First-principles data

Cu3AgPb2Te6 (P1), -1.5% uniaxial strain along [001]; GGA-PBEsol; atomic volume: 29.9 A^3/atom
Mn2FeAs (F-43m, no. 216), (110)-plane biaxial strain: +1%; PBEsol+DMFT; largest paramagnetic-state d-shell local moment at long times: 2.807 μB; maximum short-time (τ = 0) d-shell moment: 3.104 μB
K2HgSiSe4 (I-42m, no. 121); MACE-MPA-0+D3(BJ) (machine-learned potential); lowest Γ-point phonon frequency excluding acoustic modes (imaginary reported as negative): 29.90 1/cm
Li10SiP2Se12 (P4_2mc, no. 105); HISS; theoretical minimum direct band gap: 2.995 eV